{"formula": "Cu2NiPt", "sg": "P4/mmm, tetragonal", "xc": "EAM (force field)", "remark": "without LO-TO splitting", "highest phonon wavenumber at q = 0 (without LO–TO splitting) [cm⁻¹]": 278}
{"formula": "BSe", "sg": "P-3m1, trigonal", "xc": "r2SCAN+D3(BJ)", "remark": "without LO-TO splitting", "highest phonon wavenumber at q = 0 (without LO–TO splitting) [cm⁻¹]": 1044}
{"formula": "CuCo5", "sg": "P-62m", "xc": "DFT-PBEsol", "remark": "without LO-TO splitting", "highest phonon wavenumber at q = 0 (without LO–TO splitting) [cm⁻¹]": 300}
{"formula": "SrZrSeO6", "sg": "P312, trigonal", "xc": "DFT-PBEsol", "remark": "without LO-TO splitting", "highest phonon wavenumber at q = 0 (without LO–TO splitting) [cm⁻¹]": 674}
{"formula": "CuIn4AlTe8", "sg": "P-42m, tetragonal", "xc": "PET-OMat-S (machine-learned potential)", "remark": "without LO-TO splitting", "highest phonon wavenumber at q = 0 (without LO–TO splitting) [cm⁻¹]": 302}
{"formula": "Pb2CdSnSe4", "sg": "R-3m, rhombohedral", "xc": "DFT (LDA)", "remark": "without LO-TO splitting", "highest phonon wavenumber at q = 0 (without LO–TO splitting) [cm⁻¹]": 161}
{"formula": "CuMg2AlS4", "sg": "I-4, tetragonal", "xc": "DFT-HSE06", "remark": "without LO-TO splitting", "highest phonon wavenumber at q = 0 (without LO–TO splitting) [cm⁻¹]": 440}
{"formula": "half-Heusler MgCuSb", "sg": "F-43m", "xc": "PET-OMat-S (machine-learned potential)", "remark": "without LO-TO splitting", "highest phonon wavenumber at q = 0 (without LO–TO splitting) [cm⁻¹]": 206}
{"formula": "HfThI8", "sg": "I-4m2, tetragonal", "xc": "CAM-B3LYP+SOC", "remark": "without LO-TO splitting", "highest phonon wavenumber at q = 0 (without LO–TO splitting) [cm⁻¹]": 158}
{"formula": "Fe3Co4Ge", "sg": "P4/mmm, tetragonal", "case": "at 8 GPa", "xc": "DFT-PBEsol", "remark": "without LO-TO splitting", "highest phonon wavenumber at q = 0 (without LO–TO splitting) [cm⁻¹]": 326}
{"formula": "CsTlO2", "sg": "R-3m, rhombohedral", "case": "-1.5% biaxial strain in the (0001) plane", "xc": "r2SCAN+D3(BJ)-ATM", "remark": "without LO-TO splitting", "highest phonon wavenumber at q = 0 (without LO–TO splitting) [cm⁻¹]": 428}
{"formula": "Li2PtH6", "sg": "Fm-3m", "xc": "DFT-r2SCAN", "remark": "without LO-TO splitting", "highest phonon wavenumber at q = 0 (without LO–TO splitting) [cm⁻¹]": 2214}
{"formula": "MgCd3Zn2O6", "sg": "P3m1", "xc": "PET-MAD-S 1.6 (machine-learned potential)", "remark": "without LO-TO splitting", "highest phonon wavenumber at q = 0 (without LO–TO splitting) [cm⁻¹]": 616}
{"formula": "Ta8Ag", "sg": "I4/mmm", "xc": "PET-OMat-S (machine-learned potential)", "remark": "without LO-TO splitting", "highest phonon wavenumber at q = 0 (without LO–TO splitting) [cm⁻¹]": 162}
{"formula": "ScTiPt4Al2", "sg": "P4/mmm, tetragonal", "xc": "MACE-MPA-0 (machine-learned potential)", "remark": "doubtful: it relaxed to a cell whose proportions differ from the given one's by over 8%; without LO-TO splitting", "highest phonon wavenumber at q = 0 (without LO–TO splitting) [cm⁻¹]": 299}
{"formula": "Mg6Cu2AuBi3", "sg": "Immm, orthorhombic", "xc": "PET-MAD-S 1.6 (machine-learned potential)", "remark": "without LO-TO splitting", "highest phonon wavenumber at q = 0 (without LO–TO splitting) [cm⁻¹]": 267}
{"formula": "Hf3SSe5", "sg": "P3m1, trigonal", "xc": "rVV10", "remark": "without LO-TO splitting", "highest phonon wavenumber at q = 0 (without LO–TO splitting) [cm⁻¹]": 289}
{"formula": "Ti3GaB", "sg": "Pm-3m", "xc": "PET-OMat-S (machine-learned potential)", "remark": "without LO-TO splitting", "highest phonon wavenumber at q = 0 (without LO–TO splitting) [cm⁻¹]": 720}
{"formula": "LuMoO4Cl", "sg": "P-1, triclinic", "case": "+2% biaxial strain in the (001) plane", "xc": "DFT-PBEsol", "remark": "without LO-TO splitting", "highest phonon wavenumber at q = 0 (without LO–TO splitting) [cm⁻¹]": 939}
{"formula": "ordered In0.8Al0.2P0.8Sb0.2", "sg": "Imm2, orthorhombic", "case": "+1.5% uniaxial strain along [010], other dimensions held", "xc": "DFT-HSE06", "remark": "without LO-TO splitting", "highest phonon wavenumber at q = 0 (without LO–TO splitting) [cm⁻¹]": 393}
{"formula": "Cu2ZnSnS3Se", "sg": "P1, triclinic", "case": "+2% uniaxial strain along [010]", "xc": "DFT-r2SCAN", "remark": "without LO-TO splitting", "highest phonon wavenumber at q = 0 (without LO–TO splitting) [cm⁻¹]": 330}
{"formula": "Ba2PtSe", "sg": "R-3m, rhombohedral", "xc": "DFT-PBEsol", "remark": "without LO-TO splitting", "highest phonon wavenumber at q = 0 (without LO–TO splitting) [cm⁻¹]": 124}
{"formula": "CaFeF6", "sg": "R-3, rhombohedral", "xc": "CHGNet 0.3.0 (machine-learned potential)", "remark": "without LO-TO splitting", "highest phonon wavenumber at q = 0 (without LO–TO splitting) [cm⁻¹]": 798}
{"formula": "CdSn4Te5", "sg": "I4/mmm, tetragonal", "xc": "DFT-PBEsol", "remark": "without LO-TO splitting", "highest phonon wavenumber at q = 0 (without LO–TO splitting) [cm⁻¹]": 122}